Relaxed structures from a DFT study of the reaction Ta(CH3)3Cl2* → Ta(CH3)3Cl* + Cl* on Al-terminated Al3Ta(110) precovered with 7.2 CH3 per nm²

They can include metastable forms and reference structures, such as a clean host or a free molecule. Learned potentials proposed many of the starting structures, and made any amorphous part.

A slab (Al66C10H30Ta18), relaxed in rev-vdW-DF2 with the first 48 atoms held:
124
Lattice="10.8783 0 0 -2.7196 12.8247 0 0 0 30" pbc="T T F"
Al 1.36 2.138 6
Al 4.079 2.138 6
Al 6.799 2.138 6
Al 9.518 2.138 6
Al -1.36 6.412 6
Al 1.36 6.412 6
Al 4.079 6.412 6
Al 6.799 6.412 6
Al -1.36 10.687 6
Al 1.36 10.687 6
Al 4.079 10.687 6
Al 6.799 10.687 6
Al 0 0 7.36
Ta 2.72 0 7.36
Al 5.439 0 7.36
Ta 8.159 0 7.36
Ta 0 4.275 7.36
Al 2.72 4.275 7.36
Ta 5.439 4.275 7.36
Al 8.159 4.275 7.36
Al 0 8.55 7.36
Ta 2.72 8.55 7.36
Al 5.439 8.55 7.36
Ta 8.159 8.55 7.36
Al 1.36 2.138 8.72
Al 4.079 2.138 8.72
Al 6.799 2.138 8.72
Al 9.518 2.138 8.72
Al -1.36 6.412 8.72
Al 1.36 6.412 8.72
Al 4.079 6.412 8.72
Al 6.799 6.412 8.72
Al -1.36 10.687 8.72
Al 1.36 10.687 8.72
Al 4.079 10.687 8.72
Al 6.799 10.687 8.72
Ta 0 0 10.079
Al 2.72 0 10.079
Ta 5.439 0 10.079
Al 8.159 0 10.079
Al 0 4.275 10.079
Ta 2.72 4.275 10.079
Al 5.439 4.275 10.079
Ta 8.159 4.275 10.079
Ta 0 8.55 10.079
Al 2.72 8.55 10.079
Ta 5.439 8.55 10.079
Al 8.159 8.55 10.079
Al 1.347 2.182 11.395
Al 4.116 6.41 11.45
Al 9.501 6.419 11.385
Al -1.356 10.692 11.371
Al 6.812 10.678 11.352
Al 4.06 2.124 11.473
Al 6.78 2.115 11.451
Al 9.511 2.136 11.466
Al 1.356 6.418 11.458
Al 1.358 10.676 11.473
Al 4.086 10.659 11.461
Al 6.817 6.397 11.648
Ta 2.673 0.004 12.718
Ta 2.752 8.536 12.702
Ta 5.432 12.772 12.678
Ta 5.409 4.197 12.755
Ta 8.216 8.623 12.789
Al 10.856 0.026 12.86
Ta -0.028 4.288 12.854
Al 2.721 4.374 12.917
Al 0.052 8.594 12.926
Al 5.45 8.576 12.924
Al 8.133 4.125 13.042
Al 2.679 12.733 13.044
Al 1.338 2.089 13.996
Al 9.476 6.416 13.964
Al -1.351 10.783 13.974
Al 6.788 10.786 13.954
Al 4.208 6.429 14.192
Al 9.429 1.807 14.281
Al 6.76 1.913 14.26
Al 4.032 2.099 14.283
Al 1.385 6.613 14.257
Al 1.345 10.633 14.319
Al 4.099 10.623 14.302
H 7.706 8.379 14.919
H 0.171 4.404 15.067
Al 6.146 4.583 15.189
C 8.275 7.44 15.193
C 0.888 3.562 15.315
H 7.483 6.786 15.575
H 1.808 4.053 15.655
H 8.912 7.768 16.031
C 9.933 1.2 16.145
H 0.076 0.783 16.188
H 0.392 3.084 16.169
C 0.987 6.687 16.239
C 4.404 6.796 16.176
H 9.233 0.372 16.341
C 6.814 1.756 16.285
C 3.598 1.993 16.262
C 4.409 10.534 16.293
C 1.003 10.567 16.302
H 6.826 0.663 16.435
H 5.352 7.303 16.415
H 3.598 7.509 16.403
H 2.533 1.789 16.452
H 0.013 6.26 16.53
H 0.998 7.746 16.543
H 0.006 10.152 16.534
H 5.48 10.567 16.557
H 4.152 1.137 16.679
H 3.988 9.617 16.73
H 1.023 11.596 16.698
H 5.952 2.151 16.829
H 7.718 2.159 16.752
H 3.866 2.893 16.842
H 1.754 6.163 16.829
H 1.747 9.969 16.848
H 3.932 11.395 16.79
H 4.286 5.944 16.865
H 9.83 1.93 16.963
H 7.915 4.47 17.046
C 6.866 4.807 17.015
H 6.827 5.846 17.367
H 6.303 4.19 17.732
